SrTaNbIr2 (#119) was studied in r2SCAN meta-GGA, where its CIE 1976 lightness equals 70, its redness (a*) equals 3, its colour coordinate b* equals -4 and its chroma (C*ab) equals 5. CrZrNbO6 (#102) was studied in r²SCAN+U, where its average spin moment per Cr atom including induced moments equals 3 μ_B. Within r2SCAN meta-GGA, Y2CuSi3 (Fmmm) is found to have an abs. cross section per particle volume (small sphere in water, 400–700 nm) of 15 μm²/μm³ and an abs. cross section per particle volume (small sphere in water, 700–1350 nm) of 4.6 μm²/μm³. Cs2KCd2Br7 (#139) was studied in r²SCAN+rVV10, where its in-plane (ab) electron effective mass equals 0.28 m_e and its c-axis electron effective mass equals 1.7 m_e. SrSnN (P4/nmm) was studied in r2SCAN meta-GGA, where its CIE 1976 lightness equals 75, its redness (a*) equals 10, its colour coordinate b* equals 19 and its chroma (C*ab) equals 21. Ba2Ac2Te5 (Cmce) was studied in r²SCAN+rVV10, where its Bader volume averaged over Ba sites equals 29.6 Å3, its Bader volume averaged over Ac sites equals 26.5 Å3 and its Bader volume averaged over Te sites equals 46.6 Å3. Within r2SCAN meta-GGA, Sc2ZnGa2 (#127) is found to have a Ga 4p electron count per atom (filled states) of 2.8 and an occupied Ga 4p band center relative to the Fermi level of -2.62 eV. Within r2SCAN meta-GGA, Ba3Zn4Ga4 (#71) is found to have a ΔHf of -0.37 eV/atom. Within r2SCAN meta-GGA, BaAlRuO6 (#149) is found to have an O 2p electron count per atom (filled states) of 4.9 and a mean energy of the filled oxygen 2p states measured from the valence band edge of -2.76 eV. Na2SrOsO5 (#71) was studied in r2SCAN meta-GGA, where its electron effective mass along the b axis equals 0.54 m_e, its c-axis electron effective mass equals 2.1 m_e and its electron effective mass along [100] equals 3.1 m_e. Within r²SCAN+rVV10, RbTlSnCl4 (#107) is found to have an in-plane (ab) electron effective mass of 0.23 m_e. Within r2SCAN meta-GGA, WPt9In2 (#123) is found to have a modulus of rigidity (G) of 82.8 GPa, a Young's modulus E of 222 GPa, a Poisson ratio of 0.34, a theoretical density of 18.9 g/cm^3, a bulk modulus B of 235 GPa and a universal anisotropy factor AU of 0.27. Within r²SCAN+rVV10, C6H15NO2 (#2) is found to have an elastic tensor component C11 of 22.6 GPa, an elastic tensor component C12 of 8.6 GPa, an elastic tensor component C13 of 12.8 GPa, an elastic tensor component C22 of 15.0 GPa, an elastic tensor component C23 of 8.3 GPa and an elastic tensor component C33 of 18.3 GPa. Mg2Pd8Bi (Immm) was studied in r2SCAN meta-GGA, where its average imaginary part of the interband relative permittivity (800–2500 nm) equals 41. Within r2SCAN meta-GGA, Ni2CoGa (C2/m) is found to have a Js of 0.59 T and a spin polarization at EF of -48 %. Within r²SCAN+rVV10, CoOs(NH3)6(SCN)6 (P-1) is found to have a bulk modulus of 22 GPa. Within r2SCAN meta-GGA, YIrIn2 (#63) is found to have an Y 4d PDOS at EF (states/eV/Y atom) of 0.69, an Ir 5d PDOS at EF (states/eV/Ir atom) of 0.41, an In 5s PDOS at EF (states/eV/In atom) of 0.043 and an In 5p PDOS at EF (states/eV/In atom) of 0.44. CuCr3O8 (#12) was studied in r²SCAN+U, where its NV (300 K) equals 1e+20 cm⁻³, its separation of the two highest valence bands in the VBM spin channel equals 0.20 eV and its energy offset to the valence-band maximum of the other spin channel equals 0.43 eV. PdPtCuAu (#99) was studied in r2SCAN meta-GGA, where its abs. cross section per particle volume (small sphere in water, 400–700 nm) equals 18 μm²/μm³ and its abs. cross section per particle volume (small sphere in water, 700–1350 nm) equals 3.8 μm²/μm³. TlZn4Sb3O12 (#146) was studied in r2SCAN meta-GGA, where its Sb 5s electron count per atom (filled states) equals 0.7, its mean energy of the filled antimony 5s states measured from the valence band edge equals -8.65 eV, its Sb 5p electron count per atom (filled states) equals 1.1, its mean energy of the filled antimony 5p states measured from the valence band edge equals -5.21 eV, its O 2p electron count per atom (filled states) equals 5.1 and its mean energy of the filled oxygen 2p states measured from the valence band edge equals -3.08 eV. Within r2SCAN meta-GGA, Ir3Zn (#44) is found to have a ΔHf of -0.12 eV/atom. Within r2SCAN meta-GGA, Hf2Fe3Ir (P63/mmc) is found to have a bare plasma frequency ωpl of 3.05 eV, a √⟨v_F²⟩ of 3.32 ×10⁵ m/s, a resistivity–mean free path product (ρλ) of 18.4 ×10⁻¹⁶ Ω m², a lowest free-carrier plasma energy of 3.02 eV, a ħω_p (max) of 3.06 eV and a ρ0λ along the best axis of 16.7 ×10⁻¹⁶ Ω m². Sr2Zn2Si (#12) was studied in r2SCAN meta-GGA, where its abs. cross section per particle volume (small sphere in water, 400–700 nm) equals 23 μm²/μm³ and its abs. cross section per particle volume (small sphere in water, 700–1350 nm) equals 6.7 μm²/μm³. CaYAgSe3 (#12) was studied in r2SCAN meta-GGA, where its Bader volume averaged over Ag sites equals 21.3 Å3, its Bader volume averaged over Ca sites equals 14.7 Å3, its Bader volume averaged over Y sites equals 15.1 Å3 and its Bader volume averaged over Se sites equals 32.8 Å3.